DFT results

At the DFT-PBE level, SnGeSiSe<sub>6</sub> [P2, monoclinic] shows a formation energy of -0.11 eV/atom.
According to MACE-MPA-0 (machine-learned potential), KCa<sub>4</sub>AsO<sub>3</sub> [P-6m2, hexagonal] has a bulk modulus of 39 GPa.